crystal  system  method  remark  a_iso (73Ge, atom with the most spin, q = 0) [MHz]
H interstitial near the interface of SiO₂ and Si₀.₇₅Ge₀.₂₅(110) strained to Si  9.4 Å into the Si0.75Ge0.25 from interface 2, bonded to 1 Ge + 1 Si at charge +1, bonded to 1 Si at charge -1  HSE  one site in one model; this method missed its lab check  -49.0